DFT results

| Crystal | Case | Functional | Remark | Shortest Hf–N bond length (central atom to ligand) [Å] | Longest Hf–N distance from the central atom to a ligand [Å] | N-Hf-N bond angle (min.) [°] | Maximum N-Hf-N angle [°] |
|---|---|---|---|---|---|---|---|
| gaseous Hf(NHMe)(NMe2)3⁻ | doublet, anion of: tris(dimethylamido)(methylamido)hafnium | ωB97X-D3(BJ) | the ion is at best metastable | 2.095 | 2.130 | 95 | 159 |